DFT results

DD-r2SCAN run on m-HfO2, molybdenum interstitial, in its lowest form at each charge (remark: the supercell may bias an open shell's anisotropy; not checked against measurements) finished: P_min (q = +2, EF at VBM), lowest principal value of the elastic dipole tensor Pij (P > 0 for expansion) = -4.2 eV, elastic dipole tensor, middle principal component, q = +2, EF at VBM, positive if the defect expands the lattice = 14.7 eV, maximum principal elastic dipole, charge +2, EF − E_VBM = 0 (positive for expansion) = 23.4 eV
PBE0-D3(BJ)//ωB97X-D3(BJ) run on gas-phase dissociative ionization e⁻ + InMe2(NMe3) → InMe(NMe3)⁺ + CH3 + 2 e⁻ (remark: not checked against measurements) finished: minimum energy thermochemically required for the reaction at 0 K = 7.58 eV
r2SCAN+rVV10 run on bare β-Ga2O3(010), surface O atom (bonded to H and 2 Ga; 0.1 Å below the adsorbate-free surface's top heavy atom) beside reacted acetic acid (split into C2H3O2 (on Ga) and H (on O)), coverage 0.73 per nm² (remark: the surface is metastable, as it has a lower form; other products may be lower) finished: bond length d(O-H) = 0.96 angstrom, shortest O-Ga bond distance = 1.87 angstrom, largest bonded O–Ga distance = 1.99 angstrom
r2SCAN+rVV10 run on amorphous SiO2 with a surface OH concentration of 4.1 per nm², reaction O-H* + (O)2Si(SiCl3)Cl* → (O)3Si(SiCl3)* + HCl (later ligand exchange; following O-H* + Si2Cl6 → O-Si(SiCl3)Cl2* + HCl and then O-H* + O-Si(SiCl3)Cl2* → (O)2Si(SiCl3)Cl* + HCl; the grafted Si is bonded to two O of the surface; SiCl3 = trichlorosilyl), 1.45 nm² cell (remark: not checked against measurements; may be largely strain; one patch of a glass that a learned potential made) finished: reaction energy to the separated products = 2.09 eV, pre-desorption reaction energy (to adsorbed products) = 1.85 eV, energy required to desorb the gaseous product = 0.23 eV